| Crystal | Case | Theory | Remark | Result |
|---|---|---|---|---|
| a-Al2O3 on a-InGa3Zn2O8 | mean line of the regular Al atoms inside the amorphous Al2O3 in a stack | r²SCAN ΔSCF on HSE06 geometries | one small model of the interface | Al 2p binding energy relative to the valence band maximum of amorphous InGa3Zn2O8, calibrated to one measured peak 72.55 eV |
| amorphous Al2O3 film between (0001)-oriented ruthenium electrodes | Al atom (bonded to 4 O at 1.74 to 1.90 Å and 1 Ru at 3.08 Å; 2.4 Å into the amorphous Al2O3 from the electrode's outer plane) in a stack | LAK ΔSCF on r²SCAN geometries | atoms' shifts narrowly missed their lab check; one small model of the interface; the stack has a lower, rebuilt form; the oxide's binding energies are probably too high | binding energy of the aluminum 2p core level from the Fermi energy, calibrated using one experimental line 74.05 eV |
| HfO2 (amorphous) contacted on both sides by Ti3AlC(001) | Al atom (bonded to 2 O at 1.82 to 1.84 Å and 4 Ti at 2.77 to 2.87 Å; in the electrode's outer plane) in a stack | PBEsol ΔSCF on r²SCAN geometries | atoms' shifts narrowly missed their lab check; one small model of the interface; the stack's own moments are left out | binding energy of the aluminum 2p core level from the Fermi energy, calibrated using one experimental line 73.06 eV |
| Al2O3 (amorphous) contacted on both sides by TiN(001) | Al atom (bonded to 4 O at 1.79 to 1.82 Å; 2.7 Å into the amorphous Al2O3 from the electrode's outer plane) in a stack | PBEsol ΔSCF on r²SCAN geometries | atoms' shifts narrowly missed their lab check; one small model of the interface; the stack has a lower, rebuilt form; the oxide's binding energies are probably too high | binding energy of the aluminum 2p core level from the Fermi energy, calibrated using one experimental line 75.89 eV |
| amorphous Al2O3 film between (111)-oriented platinum electrodes | Al atom (bonded to 6 O at 1.79 to 2.27 Å; 3.9 Å into the amorphous Al2O3 from the electrode's outer plane) in a stack | LAK ΔSCF on r²SCAN geometries | atoms' shifts narrowly missed their lab check; one small model of the interface; the oxide's binding energies are probably too high | binding energy of the aluminum 2p core level from the Fermi energy, calibrated using one experimental line 74.03 eV |
| Al2O3 on GaN(0001) | mean line of the regular Al atoms inside the amorphous Al2O3 in a stack | PBEsol ΔSCF on HSE06 geometries | one small model of the interface; the glass has partly ordered | aluminum 2p core-electron binding energy (ref. GaN VBM, single-line experimental calibration) 73.71 eV |
| monoclinic HfO2(010) between TiN(001) electrodes with 7.5 more O per nm² | added Al atom (bonded to 1 O at 1.85 Å and 5 N at 1.95 to 2.28 Å; in the electrode's outer plane) at Al on N's site (in the electrode's outer plane) in a stack | LAK ΔSCF on r²SCAN geometries | atoms' shifts narrowly missed their lab check; one small model of the interface; includes a wider rearrangement of the stack; atoms move off their sites; the oxide's binding energies are probably too high | binding energy of the aluminum 2p core level from the Fermi energy, calibrated using one experimental line 74.64 eV |
| amorphous Al2O3 between W(110) electrodes with 6.2 more O per nm² | mean line of the regular Al atoms 3 to 5.5 Å from the metal in the amorphous Al2O3 in a stack | PBEsol ΔSCF on r²SCAN geometries | one small model of the interface; the stack has a lower, rebuilt form; the oxide's binding energies are probably too high | binding energy of the aluminum 2p core level from the Fermi energy, calibrated using one experimental line 75.42 eV |
| Al2O3 on Al0.25Ga0.75N(0001) | mean line of the regular Al atoms inside the Al0.25Ga0.75N in a stack | HSE06 ΔSCF | one small model of the interface; the glass has partly ordered | aluminum 2p core-electron binding energy (ref. Al0.25Ga0.75N VBM, single-line experimental calibration) 71.44 eV |
| amorphous Al2O3 film on a monolayer of WSe2 | mean line of the regular Al atoms inside the amorphous Al2O3 in a stack | HSE06 ΔSCF on HSE06+D3(BJ) geometries | one small model of the interface | core-level Al 2p binding energy (from the valence band maximum of monolayer WSe2, calibrated to one measured line) 74.29 eV |
| interface model of orthorhombic HfO2(100) on a-Al2O3 | mean line of the regular Al atoms inside the amorphous Al2O3 in a stack | r²SCAN ΔSCF on HSE06 geometries | one small model of the interface | core-level Al 2p binding energy (from the valence band maximum of orthorhombic HfO2, calibrated to one measured line) 72.27 eV |
| Al2O3 on GaAs(001) (Ga-term.) | mean line of the regular Al atoms inside the amorphous Al2O3 in a stack | HSE06 ΔSCF | one small model of the interface | aluminum 2p core-electron binding energy (ref. GaAs VBM, single-line experimental calibration) 74.70 eV |
| amorphous Al2O3 layer between (110)-oriented molybdenum electrodes with an additional 6.2 oxygen atoms per square nanometre | Al atom (bonded to 4 O at 1.77 to 1.82 Å; 2.1 Å from the defect's centre; 2.5 Å into the amorphous Al2O3 from the electrode's outer plane) at an O vacancy (3.9 Å into the amorphous Al2O3 from the electrode's outer plane) in a stack | LAK ΔSCF on r²SCAN geometries | atoms' shifts narrowly missed their lab check; one small model of the interface; the stack has a lower, rebuilt form; includes a wider rearrangement of the stack; the oxide's binding energies are probably too high | binding energy of the aluminum 2p core level from the Fermi energy, calibrated using one experimental line 74.83 eV |
| Al2O3/Si(001) interface | mean line of the regular Al atoms inside the amorphous Al2O3 in a stack | PBEsol ΔSCF on HSE06 geometries | one small model of the interface | Si-VBM-referenced Al 2p binding energy Eb with single-line calibration to experiment 75.21 eV |